Simulation summary

formula; space group; case; method; result
Pb₆SnS₇; Immm; -; OFR2; "calculated width of the largest electronic gap close to EF 0.290 eV; calculated HOMO-LUMO energy gap ΔEHL 0.290 eV"
Pt5In; P-62m; Co substituting for Pt (next to 3 In and 9 Pt), 6.67% Co; DFT (r2SCAN); "DOS near EF (about ±0.4 eV) 0.754 states/eV per atom; electron spin polarization in an energy window around EF -13.28 %; total spin moment per cell 3.358 μ_B; largest on-site spin moment 2.313 μ_B"